DFT results

1. CoO_ads → Co_ads + O_ads on the (0001) surface of cobalt: harmonic transition-state theory on rev-vdW-DF2 (remark: this method missed its lab check on barriers; the saddle has no imaginary mode on a rigid slab) log10 k_fwd (s⁻¹) at 200 °C 11.9, log10 k_fwd (s⁻¹) at 300 °C 12.0, log10 k_fwd (s⁻¹) at 400 °C 12.0, log10 k_b (s⁻¹ per site, unit coverages) at 300 °C 9.9
2. the reaction cyclo[CH(SiCl)CHCHCHCH]* → (Cp)* + SiCl* on Si-terminated C49-TiSi2(021) (axes a < c < b): harmonic transition-state theory on r2SCAN+rVV10//rev-vdW-DF2 (remark: the same calculation in rev-vdW-DF2 missed its lab check on barriers) log10 k_fwd (s⁻¹) at 200 °C 6.0, log10 k_fwd (s⁻¹) at 300 °C 7.5, log10 k_fwd (s⁻¹) at 400 °C 8.5, log10 k_b (s⁻¹ per site, unit coverages) at 300 °C 6.5
3. cleavage of chain-like *C6 into *CCCC and *C2 on the (101̄5) facet of Ru, chain-C6: a chain of bare carbon atoms: harmonic transition-state theory on r2SCAN+rVV10//rev-vdW-DF2 (remark: the same calculation in rev-vdW-DF2 missed its lab check on barriers) log10 k_fwd (s⁻¹) at 200 °C 3.5, log10 k_fwd (s⁻¹) at 300 °C 5.2, log10 k_fwd (s⁻¹) at 400 °C 6.4, log10 k_b (s⁻¹ per site, unit coverages) at 300 °C -3.0
4. the reaction CH3N(CH2)CH3* → N(CH3)2* + CH2* on Al-terminated θ-CuAl2(001): harmonic transition-state theory on rev-vdW-DF2 (remark: this method missed its lab check on barriers) log10 k_fwd (s⁻¹) at 200 °C 3.7, log10 k_fwd (s⁻¹) at 300 °C 5.5, log10 k_fwd (s⁻¹) at 400 °C 6.8, log10 k_b (s⁻¹ per site, unit coverages) at 300 °C -3.8
5. reaction CH* → C* + H* on Mo/Si-terminated tetragonal MoSi2(110): harmonic transition-state theory on RPBE//rev-vdW-DF2 log10 k_fwd (s⁻¹) at 200 °C -3.6, log10 k_fwd (s⁻¹) at 300 °C -0.6, log10 k_fwd (s⁻¹) at 400 °C 1.5, log10 k_b (s⁻¹ per site, unit coverages) at 300 °C 5.9
6. H₂_ads → 2 H_ads on Mo(110) ((CH₃)₃CN precoverage = 2.9 nm⁻²), surface cell area 1.75 nm²: harmonic transition-state theory on RPBE//rev-vdW-DF2 (remark: an adsorbed state may be short-lived; it may split as it lands) log10 k_fwd (s⁻¹) at 200 °C 13.0, log10 k_fwd (s⁻¹) at 300 °C 13.0, log10 k_fwd (s⁻¹) at 400 °C 13.0
7. elementary step HCOOH* + * → COOH* + H* on Rh(211): harmonic transition-state theory on RPBE//rev-vdW-DF2 log10 k_fwd (s⁻¹) at 200 °C 10.6, log10 k_fwd (s⁻¹) at 300 °C 10.9, log10 k_fwd (s⁻¹) at 400 °C 11.1, log10 k_b (s⁻¹ per site, unit coverages) at 300 °C 6.2, log10 γ at 300 °C, γ = reaction probability per gas-surface collision -2.3
8. reaction Ti(CH3CH(CH3)O)2* → Ti(CH3CH(CH3)O)(CH3C(CH3)O)* + H* on N/Ti-terminated TiN(100): harmonic transition-state theory on r2SCAN+rVV10//rev-vdW-DF2 (remark: the same calculation in rev-vdW-DF2 missed its lab check on barriers; the barrier may be too low, as DFT didn't follow the whole path) log10 k_fwd (s⁻¹) at 200 °C 4.0, log10 k_fwd (s⁻¹) at 300 °C 5.5, log10 k_fwd (s⁻¹) at 400 °C 6.6
9. the reaction CH3CH2CH2* → CH3CH2CH* + H* on Si-terminated NiSi2(111): harmonic transition-state theory on r2SCAN+rVV10//rev-vdW-DF2 (remark: the same calculation in rev-vdW-DF2 missed its lab check on barriers) log10 k_fwd (s⁻¹) at 200 °C -6.1, log10 k_fwd (s⁻¹) at 300 °C -2.9, log10 k_fwd (s⁻¹) at 400 °C -0.6, log10 k_b (s⁻¹ per site, unit coverages) at 300 °C 5.7
10. reaction Al(CH3CH(CH2)CH3)* + H* → Al* + CH3CH(CH3)CH3* on Al-terminated Al3Ti(110): harmonic transition-state theory on optB88-vdW//rev-vdW-DF2 (remark: the same calculation in rev-vdW-DF2 missed its lab check on barriers) base-10 logarithm of the per-site forward rate constant in s⁻¹ at 200 °C and unit coverages -5.8, base-10 logarithm of the per-site forward rate constant in s⁻¹ at 300 °C and unit coverages -2.5, base-10 logarithm of the per-site forward rate constant in s⁻¹ at 400 °C and unit coverages -0.1, log10 k_b (s⁻¹ per site, unit coverages) at 300 °C -3.2
11. dissociation of adsorbed SiF₄ into SiF₃* and F* on Si-terminated TaSi₂(101̄2): harmonic transition-state theory on RPBE//rev-vdW-DF2 log10 k_fwd (s⁻¹) at 200 °C 1.4, log10 k_fwd (s⁻¹) at 300 °C 3.1, log10 k_fwd (s⁻¹) at 400 °C 4.4, log10 k_b (s⁻¹ per site, unit coverages) at 300 °C 2.6, log10 γ at 300 °C, γ = reaction probability per gas-surface collision -12.7
12. elementary step CH₃C(CH)NC(CH₃)NC(CH₂)CH₂* + * → CH₃C(C)NC(CH₃)NC(CH₂)CH₂* + H* on Cu(111): harmonic transition-state theory on r2SCAN+rVV10//rev-vdW-DF2 (remark: the same calculation in rev-vdW-DF2 missed its lab check on barriers) log10 k_fwd (s⁻¹) at 200 °C -3.2, log10 k_fwd (s⁻¹) at 300 °C -0.3, log10 k_fwd (s⁻¹) at 400 °C 1.7, log10 k_b (s⁻¹ per site, unit coverages) at 300 °C 6.6
13. SiHN(CH₃)₂* -> SiN(CH₃)₂* + H* on δ-Ni₂Si(100) with Ni termination, in the b < a < c setting: harmonic transition-state theory on RPBE//rev-vdW-DF2 log10 k_fwd (s⁻¹) at 200 °C 11.4, log10 k_fwd (s⁻¹) at 300 °C 11.8, log10 k_fwd (s⁻¹) at 400 °C 12.1, log10 k_b (s⁻¹ per site, unit coverages) at 300 °C 12.7
14. dissociation of adsorbed MoOCl₄ into MoOCl₃* and Cl* on Si-terminated Mo₅Si₃(110): harmonic transition-state theory on RPBE//rev-vdW-DF2 (remark: it probably has a faster way to split) log10 k_fwd (s⁻¹) at 200 °C 12.4, log10 k_fwd (s⁻¹) at 300 °C 12.5, log10 k_fwd (s⁻¹) at 400 °C 12.5, log10 γ at 300 °C, γ = reaction probability per gas-surface collision 0.0
15. C₂H₅* → C₂H₄* + H* on Al/Ir-terminated IrAl(110): harmonic transition-state theory on optB88-vdW//rev-vdW-DF2 (remark: the same calculation in rev-vdW-DF2 missed its lab check on barriers) log10 k_fwd (s⁻¹) at 200 °C 6.1, log10 k_fwd (s⁻¹) at 300 °C 7.2, log10 k_fwd (s⁻¹) at 400 °C 7.9, log10 k_b (s⁻¹ per site, unit coverages) at 300 °C 1.9
16. splitting of surface-bound SiH₂OC(CH₃)(CHC(CH₃)(O)) into acac* and SiH₂* on the Co/Si-terminated (100) facet of CoSi, acac: acetylacetonate: harmonic transition-state theory on r2SCAN+rVV10//rev-vdW-DF2 (remark: the same calculation in rev-vdW-DF2 missed its lab check on barriers; the slab's lower magnetic state isn't used; further bonds break past the saddle) log10 k_fwd (s⁻¹) at 200 °C 1.5, log10 k_fwd (s⁻¹) at 300 °C 3.5, log10 k_fwd (s⁻¹) at 400 °C 5.0, log10 k_b (s⁻¹ per site, unit coverages) at 300 °C 6.8